Simulation summary

orthorhombic V5Mo (100) [Cmmm, #65], 8.5 Å slab; DFT (r2SCAN); surface energy γ: 2.68 J m⁻²
cubic MgGa12 (001) [Im-3, #204], 7.7 Å slab; PET-OMat-S (machine-learned potential); surface energy γ: 0.41 J m⁻²
Pd3CuZn [Cmcm], (001) surface, 8.1 Å film; GAM (remark: doubtful: it includes the strain energy of another functional's geometry); surface energy γ: 1.23 J m⁻²
monoclinic Tl2Se3 (010) [C2/c, #15], 6.3 Å slab; DFT (PBEsol); surface energy γ: 0.19 J m⁻²
orthorhombic CsCNSe (100) [Pnma, #62], 12.1 Å slab; MACE-MPA-0 (machine-learned potential); surface energy γ: 0.15 J m⁻²
MnFe2Al3 [P4/mmm], (101) surface, 8.1 Å film; PET-OMat-S (machine-learned potential); surface energy γ: 2.14 J m⁻²
MoSi2-type Au2Al (100) [I4/mmm, #139], 11.7 Å slab; r2SCAN+SOC; surface energy γ: 1.31 J m⁻²
TaNb2W2Mo [Amm2], (010) surface, 6.8 Å film; DFT (r2SCAN); surface energy γ: 2.98 J m⁻²
monoclinic Tl2ReCl2Br4 (001) [C2/m, #12], 11.8 Å slab; SevenNet-0 (machine-learned potential) (remark: not the ground state); surface energy γ: 0.01 J m⁻²
CaBe2Ge2-type SrPd2Sb2 (100), 13.9 Å slab; r2SCAN+SOC (remark: doubtful: it includes the strain energy of another functional's geometry); surface energy γ: 0.69 J m⁻²
tetragonal Hf5In3 (110) [P4/mmm, #123], 4.3 Å slab; hybrid DFT (HSE06) (remark: doubtful: it includes the strain energy of another functional's geometry); surface energy γ: 1.61 J m⁻²
cubic Ca2PdAu (110) [Fm-3m, #225], 7.5 Å slab; hybrid DFT (HSE06) (remark: doubtful: it includes the strain energy of another functional's geometry); surface energy γ: 0.67 J m⁻²
PtS2 [Fd-3m], (001) surface, 7.5 Å film; hybrid DFT (HSE06) (remark: doubtful: it includes the strain energy of another functional's geometry); surface energy γ: 0.90 J m⁻²
tetragonal Y3AgZn2 (101) [P4/mmm, #123], 10.1 Å slab; WC (remark: doubtful: it includes the strain energy of another functional's geometry); surface energy γ: 1.38 J m⁻²
Y3GaSe2 [Immm], (010) surface, 14.4 Å film; hybrid DFT (HSE06) (remark: doubtful: it includes the strain energy of another functional's geometry); surface energy γ: 0.69 J m⁻²
trigonal ordered In0.75Al0.25As (11-20) [P3m1, #156], 10.5 Å slab; DFT (LDA) (remark: doubtful: it includes the strain energy of another functional's geometry); surface energy γ: 0.59 J m⁻²
trigonal ordered MgSe0.5Te0.5 (11-20) [P3m1, #156], 13.2 Å slab; PBEsol+D3(BJ) (remark: doubtful: it includes the strain energy of another functional's geometry); surface energy γ: 0.54 J m⁻²
orthorhombic HgZnSeTe (110) [Pmn21, #31], 7.7 Å slab; WC (remark: doubtful: it includes the strain energy of another functional's geometry); surface energy γ: 0.37 J m⁻²
rhombohedral Mg2Cd3SeTe4 (11-20) [R3m, #160], 6.8 Å slab; hybrid DFT (HSE06); surface energy γ: 0.30 J m⁻²
orthorhombic LuScO3 (100) [Pnma, #62], 5.6 Å slab; hybrid DFT (HSE06); surface energy γ: 1.42 J m⁻²
hexagonal TiMoSi (10-10) [P-62m, #189], 11.9 Å slab; DFT (r2SCAN); surface energy γ: 2.47 J m⁻²
tetragonal PdNiP (100) [P4/nmm, #129], 14.3 Å slab; DFT (PBEsol); surface energy γ: 1.04 J m⁻²
tetragonal Ti2NbRh3 (110) [P4/mmm, #123], 8.2 Å slab; DFT (LDA) (remark: doubtful: it includes the strain energy of another functional's geometry); surface energy γ: 2.43 J m⁻²
Heusler ScNi2Ga (110), 10.5 Å slab; DFT (LDA) (remark: doubtful: it includes the strain energy of another functional's geometry); surface energy γ: 1.70 J m⁻²
trigonal TiNi2Si6 (10-10) [P-3m1, #164], 6.4 Å slab; TM (remark: doubtful: it includes the strain energy of another functional's geometry); surface energy γ: 1.82 J m⁻²
hexagonal CuSe2 (10-10) [P63/mmc, #194], 9.8 Å slab; DFT (r2SCAN); surface energy γ: 0.21 J m⁻²
hexagonal Sc4GaGeC2 (11-20) [P-6m2, #187], 4.9 Å slab; r2SCAN+SOC (remark: doubtful: it includes the strain energy of another functional's geometry); surface energy γ: 1.53 J m⁻²
tetragonal Sc3SnO (100) [P4/mbm, #127], 6.2 Å slab; optB88-vdW (remark: doubtful: it includes the strain energy of another functional's geometry); surface energy γ: 1.47 J m⁻²
hexagonal NiSn (10-11) [P6/mmm, #191], 5.2 Å slab; DFT (r2SCAN); surface energy γ: 1.00 J m⁻²
monoclinic FeAs4 (001) [C2/m, #12], 4.6 Å slab; PBEsol+SOC; surface energy γ: 1.03 J m⁻²
InAlSe2 [Cc], (010) surface, 4.3 Å film; PET-OMAD-S (machine-learned potential); surface energy γ: 0.37 J m⁻²
tetragonal Sr2Sb (100) [I4/mmm, #139], 4.9 Å slab; DFT (PBEsol); surface energy γ: 0.43 J m⁻²